Calculated properties

When a neutral nickel vacancy defect (site 1 of 2) in Al5Ni3 (C2/m, no. 12) (Al-rich case, periodic cell with 32 atoms) is calculated with PBE (remark: doubtful: it includes the strain energy of another functional's geometry), the formation enthalpy is 0.94 eV.